Calculated properties

[HSE06] SiO2/Si(110) interface (model 2), Si dangling bond (backed by three Si, a centre of the Pb family) near the interface, in the silicon, 1.2 Å away from interface 1 (remark: one site in one model; this method missed its lab check): A_iso(29Si) of the atom with the highest spin population, q = 0 = -227.4 MHz
[ωB97M-V without VV10//ωB97X-D3(BJ)] gaseous C2H6, name: ethane: dipole moment μ = 0.00 D, static isotropic electronic polarizability α_iso = 4.28 Å³
[r2SCAN-D4//ωB97X-D3(BJ)] gas-phase dissociative ionization e⁻ + SiMe3(NEt2) → SiMe2(NEt2)⁺ + CH3 + 2 e⁻ (remark: not checked against measurements): Eth (thermochemical, 0 K) = 8.92 eV
[HSE06 on r2SCAN geometries] amorphous oxide with a metal composition of In:Ga:Zn = 2:1:2, O atom (bonded to 2 In, 1 Ga and 1 Zn; 2.90 Å from the defect) at an O vacancy holding one H (charge +1; as H on metal; the missing O was bonded to 2 In, 1 Ga and 1 Zn; nearest metals Zn at 1.9 Å, In at 2.2 Å, Ga at 2.4 Å, In at 2.6 Å and Zn at 3.1 Å) (remark: such values missed their lab check; a learned potential made the glass): ¹⁷O quadrupolar coupling constant C_Q = -1.98 MHz